Computed values

At the HSE06 hybrid DFT level, an O vacancy near the interface of amorphous HfO2 on amorphous Al2O3 (1.0 Å into the amorphous Al2O3 from interface 2, at a site bonded to 2 Al + 1 Hf, Fermi level at the VBM of amorphous HfO2, against O2 molecules) (remark: one site in one model; not converged with the cell's size; a lower structure may be missing; not checked against measurements) shows a formation energy of the +2 charge state of -1.29 eV.
At the r2SCAN meta-GGA level, oxygen vacancy near the HfO<sub>2</sub>/Si(001) interface (2.7 Å into the amorphous HfO2 from interface 1, the upper (001) face of Si against HfO2, at a site bonded to 3 Hf, Fermi level at the VBM of Si, against O2 molecules) (remark: one site in one model; not checked against measurements) shows a formation energy of the +1 charge state of 5.54 eV and a formation energy of the 0 charge state of 6.60 eV.
At the r²SCAN+rVV10//rev-vdW-DF2 level, the H adatom on Co/Si-terminated CoSi(100) at an initial Si adatom coverage of 13.7 nm⁻² (1.17 nm² cell) (remark: the same calculation in rev-vdW-DF2 missed its lab check on clean surfaces; the slab's lower magnetic state isn't used) shows a formation energy relative to H<sub>2</sub>(g) of -0.54 eV and an adsorption energy difference from the bare surface (positive if weaker) of -0.26 eV.
According to r2SCAN meta-GGA, N on O's site in amorphous In-Ga-Zn oxide (In:Ga:Zn = 3:1:1) (at an O site originally bonded to Zn at 2.07 Å, In at 2.12 Å, In at 2.16 Å, In at 2.22 Å, Fermi level at the conduction band minimum, against ½N2 and ½O2) (remark: a learned potential made the glass; not checked against measurements, and a related check on crystals missed; a single hole may be bound too weakly; one site in one model) has an energy required to form the defect in charge state 0 of 5.02 eV.
At the DD-PBE0 level, a single N<sub>2</sub> molecule in an interstitial position in amorphous InGaZnO<sub>4</sub> cooled from the melt at 270 K/ps (at a site beside a void where it rests at charge 0 as an N2 molecule, with N bonded to no metal, and N bonded to no metal, Fermi level at the conduction band minimum, against N2 gas) (remark: a learned potential made the glass; not checked against measurements; without dispersion; one site in one model) shows an energy required to form the defect in charge state 0 of 0.87 eV.
At the r2SCAN meta-GGA level, an interstitial O2 molecule in amorphous In-Ga oxide (In:Ga = 1:2) (at a site beside a void where it rests at charge 0 as a triplet O2 molecule, with O bonded to no metal, and O bonded to no metal, Fermi level at the conduction band minimum, against O2 gas) (remark: a learned potential made the glass; not checked against measurements, and a related check on crystals missed; without dispersion; one site in one model; includes a lasting rearrangement of the glass) shows an energy required to form the defect in charge state -2 of 0.17 eV.
At the r²SCAN+rVV10//rev-vdW-DF2 level, RuO(chd) adsorbed on Ru(0001) (chd: 1,3-cyclohexadiene) (remark: the same calculation in rev-vdW-DF2 missed its lab check) shows an E<sub>form</sub> using solid Ru and CH<sub>4</sub>, H<sub>2</sub>O and H<sub>2</sub> gases as references of 5.60 eV.
At the HSE06 hybrid DFT level, oxygen vacancy near the a-Al<sub>2</sub>O<sub>3</sub>/a-InGaZn<sub>4</sub>O<sub>7</sub> interface (0.2 Å into the amorphous Al2O3 from interface 1, at a site bonded to 1 Al + 1 Ga + 2 Zn, Fermi level at the VBM of amorphous InGaZn4O7, against O2 molecules) (remark: one site in one model; not converged with the cell's size; not checked against measurements) shows a formation energy of the 0 charge state of 4.69 eV.
According to HSE06 hybrid DFT, a peroxide defect formed by hole self-trapping (charge state +2) in amorphous In-Ga-Zn-O (In:Ga:Zn = 5:1:6) (on atoms within a few Å of an O site at the top of the valence band, originally bonded to Zn at 1.96 Å, Zn at 1.98 Å, Zn at 2.00 Å, In at 2.15 Å, Fermi level at the conduction band minimum, against the perfect film) (remark: a learned potential made the glass; not checked against measurements, and a related check on crystals missed; one site in one model) has an energy required to form the defect in charge state +2 of 2.84 eV.
According to DD-PBE0, F occupying the oxygen site in amorphous 10:1:1 In-Ga-Zn oxide (at an O site originally bonded to In at 2.01 Å, In at 2.12 Å, In at 2.14 Å, Fermi level at the conduction band minimum, against ½F2 and ½O2) (remark: a learned potential made the glass; not checked against measurements; one site in one model) has an energy required to form the defect in charge state +1 of -1.12 eV and an energy required to form the defect in charge state -1 of -0.04 eV.
According to optB88-vdW//rev-vdW-DF2, CH<sub>2</sub> on the Al-terminated (110) surface of Al<sub>3</sub>Ti (remark: the same calculation in rev-vdW-DF2 missed its lab check) has a formation energy relative to CH<sub>4</sub>(g) and H<sub>2</sub>(g) of 0.77 eV.
According to HSE06 hybrid DFT, a Si vacancy near the interface of SiO2 on Si(001) (model 3) (2.0 Å into the Si from interface 2, at a site bonded to 4 Si, Fermi level at the VBM of Si, against Si) (remark: one site in one model; a nearby site is lower; a lower state of another sort isn't counted; not checked against measurements) has a formation energy of the +2 charge state of 4.05 eV.